Calculated properties

## Pt3Zn2Ga (Pmmm, orthorhombic)
optB86b-vdW results
enthalpy of formation: -0.56 eV/atom

## V3C8O6 (P-31m, trigonal)
DFT (PBEsol) results
enthalpy of formation: -1.21 eV/atom

## ordered GeSe0.5S0.5 (R3m, rhombohedral)
HSE06 hybrid DFT results
enthalpy of formation: -0.16 eV/atom

## fluorite-type PtSn2 (Fm-3m)
r2SCAN meta-GGA results
enthalpy of formation: -0.44 eV/atom

## Ca2InSb13 (Fm-3m, cubic)
r²SCAN+rVV10 results
enthalpy of formation: -0.15 eV/atom

## CsAgTe (R3m, rhombohedral)
r²SCAN+rVV10 results
enthalpy of formation: -0.69 eV/atom

## Cu4Zn3Si (R-3m)
r2SCAN meta-GGA results
enthalpy of formation: -0.04 eV/atom

## Sn3Ta4O13 (R3)
r2SCAN meta-GGA results
enthalpy of formation: -2.61 eV/atom

## Sc2GeS5 (Imm2, orthorhombic)
r2SCAN meta-GGA results
enthalpy of formation: -1.49 eV/atom

## CuBe3AlO5 (R3m, rhombohedral)
r2SCAN meta-GGA results
enthalpy of formation: -2.70 eV/atom

## InAsS (Pnma)
r²SCAN+rVV10 results
enthalpy of formation: -0.49 eV/atom

## Mn2AlB4 (Immm, orthorhombic)
r2SCAN meta-GGA results
enthalpy of formation: -0.26 eV/atom

## Sc2CrC3 (P6_3/mmc, hexagonal)
DFT (PBEsol) results
enthalpy of formation: -0.44 eV/atom

## MnCoAs (F-43m, cubic)
r2SCAN meta-GGA results
enthalpy of formation: -0.25 eV/atom

## PtAu4H (R-3m, rhombohedral)
r²SCAN+D4 results
enthalpy of formation: 0.03 eV/atom

## AuGe (Pmma)
r2SCAN meta-GGA results
enthalpy of formation: 0.04 eV/atom

## Cu4AlSi (Amm2, orthorhombic)
r2SCAN meta-GGA results
enthalpy of formation: -0.12 eV/atom

## Li3Pd2Be13 (P-6m2, hexagonal)
r2SCAN meta-GGA results
enthalpy of formation: -0.14 eV/atom

## tiemannite (mercury selenide)
r²SCAN+rVV10 results
enthalpy of formation: -0.23 eV/atom
observed: formation enthalpy -57 kJ/mol (α, 298.15 K, third-law evaluation, uncertainty 20, torsion-effusion vapour pressure)

## Ti2ReSi (Ama2)
DFT (PBEsol) results
enthalpy of formation: -0.58 eV/atom

## L10 platinum manganese
r2SCAN meta-GGA results
enthalpy of formation: -0.76 eV/atom

## LaAsO (Cmcm)
r2SCAN meta-GGA results
enthalpy of formation: -2.53 eV/atom

## Sc9Re12Ir8N6 (P312, trigonal)
r2SCAN meta-GGA results
enthalpy of formation: -0.88 eV/atom

## CoFe3IrS13 (P2_1, monoclinic)
r2SCAN meta-GGA results
enthalpy of formation: -0.40 eV/atom

## Zr10Co5Ir4CuSn2Bi8 (P2)
r2SCAN meta-GGA results
enthalpy of formation: -0.57 eV/atom

## TiV2W (Fm-3m, cubic)
r2SCAN meta-GGA results
enthalpy of formation: -0.02 eV/atom

## Ta3Ni2Ge (Fd-3m, cubic)
r2SCAN meta-GGA results
enthalpy of formation: -0.28 eV/atom

## PbInSeI (P2_1/m, monoclinic)
r²SCAN+rVV10 results
enthalpy of formation: -0.57 eV/atom

## CaCo2Sb2O8 (Cmc2_1, orthorhombic)
r²SCAN+U results
enthalpy of formation: -1.81 eV/atom

## Bi2Ti2O7 (P41212)
r²SCAN+rVV10 results
enthalpy of formation: -2.46 eV/atom

## Mg2VN3 (C2/m, monoclinic)
r2SCAN meta-GGA results
enthalpy of formation: -1.04 eV/atom

## ordered MgW0.5Mo0.5N2 (P-6m2, hexagonal)
r2SCAN meta-GGA results
enthalpy of formation: -1.07 eV/atom